First-principles data

rearranged form of amorphous InGaZnO4 with OH, then modified (added HCl: 0.9 per nm²), recoil ejection of Cl from the surface, kick along the outward normal to the Cl atom, which has 1 Cl-In bond to the surface and is outermost, 1.16 nm² cell at 0 K
functional: r2SCAN molecular dynamics
remark: not checked against measurements; it probably comes clear as an ion, and the cost of making it neutral is counted; a learned potential made the glass; from the kinematics of one elastic head-on hit from behind, so not a sputtering threshold
minimum He projectile energy E_min for the threshold recoil: 12.9 eV
minimum Ne projectile energy E_min for the threshold recoil: 5.11 eV
minimum Ar projectile energy E_min for the threshold recoil: 4.74 eV
minimum Kr projectile energy E_min for the threshold recoil: 5.65 eV
minimum Xe projectile energy E_min for the threshold recoil: 7.05 eV
minimum incident electron energy to transfer the threshold recoil energy: 71.3 keV

alpha-Al2O3 in R-3c, Pt at the Al position, charge -1, spin 1, about C3 symmetry, nucleus: O with 4 Al at 1.85 to 1.99 Å, 4.8 Å from the atom with the most spin, mean of 3 alike
functional: PBEsol on HSE06 geometries
isotropic ¹⁷O hyperfine constant A_iso: -2.02 MHz
anisotropic ¹⁷O hyperfine coupling constant b (A∥ = a + 2b): -0.58 MHz
¹⁷O nuclear quadrupole coupling e²Qq/h: 2.64 MHz
site spin magnetisation (Voronoi-cell integration): 0.007 electrons

monoclinic ZrO2 in P21/c, Sc on Zr's site next to Si on Zr's site, charge -1, C1 symmetry
functional: RPBE at r2SCAN's lattice
average Si–O bond length over 3 bonds to the defect Si: 1.664 Å

reaction NiCp2* → Ni(cyclo[CCHCHCHCH])(Cp)* + H* on Ni/Si-terminated NiSi(111) precovered with 5.2 Cl per nm², supercell area of 1.54 nm²
functional: harmonic transition-state theory on r2SCAN+rVV10//rev-vdW-DF2
remark: the same calculation in rev-vdW-DF2 missed its lab check on clean surfaces' barriers; the layer rearranges into a higher form than its reference, and a lower one may exist; the search may have missed a lower arrangement of the layer; any barrier to entering the layer is left out; may be too fast, as any rise to the separated fragments isn't counted
decadic logarithm of the reactive sticking coefficient at 300 °C in the absence of blocking by the layer: -6.0

C vacancy (V_C) near the interface of SiO2 with the polar basal faces of 4H-SiC, 3.1 Å into the 4H-SiC from interface 2, the C face, (000-1), of 4H-SiC against SiO2, at a site bonded to 4 Si, Fermi level at the VBM of 4H-SiC, against graphite
functional: HSE06 hybrid DFT
remark: one site in one model; involves a charge that breaks a bond of the interface's own; not checked against measurements
formation energy for a defect charge of -1: 7.04 eV
formation energy for a defect charge of -2: 9.81 eV

ZrCp(NMe2)3 adsorbed on Ge(100)-(2×1), with one H on each dimer atom, coverage 0.78 per nm², reacted: ZrC11H24N3 (with H from the surface, on Ge)
functional: RPBE-D3//r2SCAN+rVV10
remark: not checked against measurements; other products may be lower
energy change on reactive adsorption of the gas-phase molecule (negative if exothermic): -0.97 eV

tetragonal GeO2, Sb–vacancy defect pair (Sb_Ge–Vac_Ge), charge -2, spin 1/2, about C1 symmetry, nucleus: O with 2 Ge at 1.77 to 1.78 Å, 2.94 Å from the atom with the most spin
functional: DD-PBE0 on HSE06 geometries
isotropic ¹⁷O hyperfine constant A_iso: -6.61 MHz
anisotropic ¹⁷O hyperfine coupling constant b (A∥ = a + 2b): -2.95 MHz
site spin magnetisation (Voronoi-cell integration): 0.016 electrons

P42/nmc tetragonal Hf0.5Zr0.5O2, Ho on 12.5% of cation sites, compensating O vacancies on 3.12% of O sites, zero stress, one Hf14Zr14Ho4O62 special quasirandom structure (SQS)
functional: r2SCAN+rVV10
average transverse effective charge Z*T of Ho: 3.99 e
average transverse effective charge Z*T of Hf: 5.23 e
average transverse effective charge Z*T of Zr: 5.35 e
average transverse effective charge Z*T of O: -2.65 e

In2O3 in the amorphous phase, In atom (with a share of the trapped electrons; neighbours O at 2.04, 2.07, 2.09 and 2.12 Å; nearest metal In at 3.14 Å; 5.09 Å from the defect) at interstitial H (charge -1; as a hydroxyl; nearest metals In at 2.5 Å, In at 2.7 Å, In at 2.9 Å, In at 2.9 Å and In at 3.1 Å)
functional: HSE06 ΔSCF on r2SCAN geometries
remark: not checked against measurements; a learned potential made the glass; the structure isn't a minimum in HSE06; it may ionize in a larger cell; metals trap two of the electrons, and in HSE06 such forms are almost never as stable as charge +1; without the cell's charged background, about 0.2 eV higher per unit of positive charge
In 3d core-level shift (CLS) from the mean In binding energy in the pristine film: -0.55 eV

second transition state in the aqueous cleavage of the B-O bond of B(OH)2-OSi(OH)3 (a cluster model of borosilicate glass) by HF, 2 further explicit waters, etchant at 1 mol/L, associative path; at this point: H transfer
functional: ωB97M-V/SMD//B3LYP-D4
WBI(B–O_leaving): 0.58
intrinsic atomic orbital partial charge on the central boron atom: 0.96 e
IAO charge on the leaving O: -0.81 e

SiH2(OH)-GeH3 + ClO⁻ reaction in aqueous solution (Si–Ge bond oxidation, SiGe cluster model), one-step oxidation pathway at c_etchant = 1 M, model with 3 additional explicit H₂O
functional: DLPNO-CCSD(T)/CBS//B3LYP-D4 plus ωB97M-V/SMD solvation
remark: this method missed its lab check; the change with temperature is unreliable; only the oxidant's O transfer was searched, and its Cl transfer may be much faster; ωB97M-V's barriers for Ge and SiGe are far above those from measured etch rates
decadic logarithm of the Eyring–Polanyi rate per bond in s⁻¹ at 80 °C with etchant at 1 mol dm⁻³: 5.7

the aqueous cleavage of the Ti-O bond of Ti(OH)3-OTi(OH)3 (a cluster model of TiO2) by H2PO4⁻, 3 further explicit waters, etchant at 1 mol/L, a path on which the metal first binds the new group
functional: r2SCAN-D4/SMD//B3LYP-D4
remark: this method missed its lab check; includes the metal's uptake of water; the metal may hold too few waters; forms with a further bridge, which can be much lower, were left out
G(intermediate) − G(separated reactants) at 25 °C (bond intact, new non-aqua ligand on the metal): -48.5 kJ mol⁻¹
G_rel(TS2) at 25 °C (Ti–O bond rupture, isolated reactants = 0): 4.4 kJ mol⁻¹